CdZn5S5Se (space group No. 146), Cu(i)^{0}, simulation box of 24 atoms | r2SCAN-L (remark: doubtful) | net spin magnetization integrated over the cell: 0.335 Bohr magnetons | largest on-site spin moment: 0.056 Bohr magnetons
Cu2HgGeSe2Te2 (space group C2), Cd substituting for Hg, 1 in 4 | PBEsol | substitution energy E_sub: -0.52 eV
La2ScPt2 (space group No. 127), Zn(Pt), 1 out of 12 | LDA | average DOS within approximately ±0.4 eV of the Fermi level: 1.118 states/eV per atom
HfTaW2C4 (space group No. 2) | PBEsol | cell volume per atom: 10.9 Å³ per atom
NiAu2Zn3 (space group P4/mmm), (110) surface, 8.5 Å film | HSE06 | theoretical band-gap energy: 0.00 eV
avogadrite (potassium tetrafluoroborate) (space group No. 62), (001) face, 10.5 Å thick film | LDA (remark: doubtful: it includes the strain energy of another functional's geometry) | γ_surf: 0.23 J m⁻²
ordered VW0.5Mo0.5Si4 (space group No. 10), Hf(V) (site 2 of 2), 1 out of 4 | BLYP | average DOS within approximately ±0.4 eV of the Fermi level: 0.306 states/eV per atom
Nb14VPt (space group No. 123), Va(Nb)^{0} (site 3 of 5), simulation box of 32 atoms | r2SCAN | average DOS within approximately ±0.4 eV of the Fermi level: 0.974 states/eV per atom
HfMnIrRh(110) surface (space group No. 216), 8.9 Å thick film | PBEsol | workfunction: 4.51 eV
SmLu3S8 (space group No. 1) | SevenNet-0 (machine-learned potential) | polycrystalline shear wave velocity: 2.247 km/s | Debye temperature derived from elastic moduli: 277.4 K
Ga7AlP4As4 (space group R3m), neutral As vacancy (site 3 of 4), 48-atom cell | MS0 (remark: doubtful) | net spin magnetization integrated over the cell: 1 Bohr magnetons
Sc4Ag2ZnGa(11-20) surface (space group No. 166), 9.5 Å thick film | HSE06 | workfunction: 3.80 eV
BaPdO3 (space group P63mc), (10-10) surface, 9.8 Å film | LDA | theoretical band-gap energy: 1.41 eV
gold(311) surface (space group No. 229), 12.2 Å thick film | LDA (VWN) | average DOS within approximately ±0.2 eV of the Fermi level: 0.286 states/eV per atom
IGZO (space group No. 160), Hg(In), 1 out of 4 | LDA | net spin magnetization integrated over the cell: 1 Bohr magnetons | largest on-site spin moment: 0.158 Bohr magnetons
TlSe-type InGaSe2 (space group I4/mcm), (100) surface, 4.0 Å film | PBEsol (remark: doubtful: the gap is so narrow that the bands may be crossed or inverted) | theoretical Eg^dir: 0.126 eV